Calculated properties

With r2SCAN+D3(BJ), we obtain for the (100) monoclinic Cu2Ge3O8 surface (space group C2/m) (14.4 Å film) (remark: not the ground state) an ionization potential of 6.06 eV. Calculations on the (010) orthorhombic SnSiO4 surface (space group Cmmm) (9.7 Å film) with HSE06@PBE yield an ionization potential of 8.29 eV.